gaseous Ir(PF3)⁻, singlet, anion of: (trifluorophosphine)iridium
functional: ωB97X-D3(BJ)
remark: a ground state's spin is unsure
Hirshfeld atomic charge of Ir: -0.62 e
Hirshfeld charge q(PF₃): -0.38 e